According to DFT-HSE06, Fe₅Zn (space group Cmmm) has a calculated E_gap of 0.00 eV.